We ran DFT-PBEsol on ordered Mg0.4Zn0.6O (space group #44) (under biaxial strain of -0.5% in the (001) plane) and found that its hole conductivity effective mass (directional harmonic mean) is 1.182 mₑ, its total energy per atom referenced to zero strain is 0.215 meV/atom and its mean in-plane stress σ_∥ (positive = tensile) is -0.501 GPa.